Calculations on W2Be3Si in P63/mmc with DFT (r2SCAN) yield a bulk modulus of 240 GPa.
Calculations on Sc3Ni4Si2B2 in Immm with DFT-PBE yield a bulk modulus of 153 GPa.
With DFT (r2SCAN), we obtain for Ta2Co2In in P4/mbm a bulk modulus of 190 GPa.
With DFT-PBE, we obtain for rhenium sesquioxide in R-3c a bulk modulus of 301 GPa.
With DFT (r2SCAN), we obtain for CoRhGe2 in P21/m (NSP calculation) a bulk modulus of 169 GPa.
Calculations on dinickel germanide in P63/mmc with DFT (r2SCAN) yield a bulk modulus of 198 GPa.
With DFT (r2SCAN), we obtain for CeMg2Ni8B in R-3m a bulk modulus of 160 GPa.
Calculations on DyAl3 in Pm-3m with DFT (r2SCAN) yield a bulk modulus of 85 GPa.